Crystal & Space group & Functional & N(E_F) [per eV per atom] \\
\hline
In1 Zn3 Zr5 & P63/mcm, no. 193 & r²SCAN & 0.76 \\
Cl2 Cu2 Se1 & C2/c, no. 15 & r²SCAN & 0.51 \\